{"formula": "trigonal cesium mercury thallium chloride (CsHgTlCl₆)", "sg": "P312, No. 149", "case": "Ga-on-Tl substitution (Ga(Tl)), 1 out of 6", "xc": "HISS", "theoretical maximum bandgap in the neighbourhood of the Fermi energy [eV]": 3.811, "theoretical energy gap between occupied and unoccupied states [eV]": 3.811}